Formula & Symmetry & System & Theory & Density of states within about 0.4 eV of the Fermi energy [states/eV per atom] \\
\hline
ordered Ge2.5Si1.5C3 & Cm & As on the Si site (site 3 of 3), 1 in 9 & GFN1-xTB (tight binding) & 0.151 \\